formula  space group  case  method  remark  result
In2AlAs3  P-3m1, no. 164  -  PET-OMAD-S (machine-learned potential)  without LO-TO splitting  highest Γ-point phonon frequency 207 cm-1
Pb2SnCdTe4  R3m, no. 160  ordered, space group R3m, 20% unlike pairs  r²SCAN  -  atomic volume 32.5 A^3/atom
ordered Mg0.5Zn0.5Se  P-6m2, no. 187  +3% strain along [0001], no Poisson relaxation  PET-MAD-S 1.6+D3(BJ) (machine-learned potential)  -  E(ε) − E(0) 4.571 meV atom⁻¹; uniaxial stress (tension positive) 1.967 GPa
WPO5  C2/c  -  r²SCAN  -  length of lattice vector a 7.128 Å; b 7.846 Å; unit-cell parameter c 7.268 Å; density 5.426 g/cm^3; mean NN distance 1.631 Å; lattice parameter β (conventional cell) 117.4 degrees